phosphorus–xenon neutral-atom pair in isolation, lowest electronic state found, relative to the separate atoms; scalar-relativistic LDA (remark: not checked against measurements); interaction potential at an internuclear distance of 2 Å 2.971 eV; interaction potential at an internuclear distance of 2.2 Å 1.372 eV; interaction potential at an internuclear distance of 2.4 Å 0.821 eV; interaction potential at an internuclear distance of 2.6 Å 0.716 eV; interaction potential at an internuclear distance of 2.8 Å 0.288 eV; interaction potential at an internuclear distance of 3 Å 0.070 eV
gas-phase reaction Al(CH3)2Cl → Al(CH3)2 + Cl; optB88-vdW//PBE0-D3(BJ) (remark: not checked against measurements); molar enthalpy of reaction at 298 K 493.0 kJ/mol
SiH3OC(CH3)(CHC(CH3)(O))* → acac* + SiH3* on Co/Si-terminated CoSi(100), acac: acetylacetonate; harmonic transition-state theory on RPBE//rev-vdW-DF2 (remark: it probably has a faster way to split); log10 of the reverse reaction rate per site in s⁻¹ at unit coverages and 300 °C 3.5; log10 of the fraction of gas-phase collisions with the surface that lead to reaction at 300 °C -8.0
a-InGaZnO4 at a low density of 5.24 g/cm³, O atom (bonded to 1 In, 2 Ga and 1 Zn; 3.61 Å from the defect) at interstitial H (charge +1; as a hydroxyl; nearest metals Zn at 2.5 Å, In at 2.7 Å, Ga at 3.2 Å, Ga at 3.4 Å and Zn at 3.5 Å); r2SCAN (remark: such values missed their lab check; a learned potential made the glass); ¹⁷O QCC (C_Q) -3.03 MHz; quadrupolar asymmetry parameter ηQ 0.07
pristine Co(0001), Cl atom (in Cl2MoO; bonded to Mo, and to Co of the surface) of the adsorbed product of the step MoO2Cl2 → MoOCl2* + O*, coverage 1.19 per nm²; r2SCAN ΔSCF on r2SCAN+rVV10 geometries (remark: not checked against measurements; the product may have lower forms); Cl 2p3/2 BE shift (after adding the work function of the surface without adsorbates, reference: Cl attached to Mo in MoO2Cl2 vapor) -2.81 eV; Cl 2p3/2 CLS in the initial-state approximation, relative to Cl bonded to Mo in gas-phase MoO2Cl2, after addition of the adsorbate-free slab's work function 0.03 eV; final-state contribution to the Cl 2p3/2 core-level shift relative to Cl bonded to Mo in gas-phase MoO2Cl2, with the work function of the adsorbate-free surface added -2.84 eV
a free-standing (001) film of 8 cation layers cut from tetragonal (P42/nmc) Hf0.5Zr0.5O2, indexed on a 3.6 × 3.6 × 5.2 Å cell, Hf and Zr in alternate planes, bare; r2SCAN+rVV10 (remark: the same calculation in HSE06 missed its lab check; the k-mesh can miss a band edge); depth of the bulk valence band maximum below the average of the two surface vacuum levels 8.25 eV
CuAl (space group C2/m), Al vacancy, cell with β = 125°; r2SCAN + transition-state theory with r2SCAN vibrations (remark: this method missed its lab check on diffusion in compounds; its lowest form is Cu vacancy plus Cu on Al's site; the path runs obliquely to this direction); log10 of the defect diffusion coefficient along the c axis in cm²/s at 300 °C -11.5
one Rh atom on free-standing monolayer 1H-NbS2 with one S vacancy in the upper face; RPBE on rev-vdW-DF2 geometries (remark: the same calculation in r2SCAN+rVV10 missed its lab check); binding strength at the deepest site, measured from the isolated atom (positive if bound) 4.24 eV; ΔETS for atom permeation, referenced to the gas-phase atom -2.70 eV; most favorable site energy, adatom on the perfect sheet as reference -0.48 eV; relative energy of the pass-through transition state (zero: adatom on pristine sheet) 1.06 eV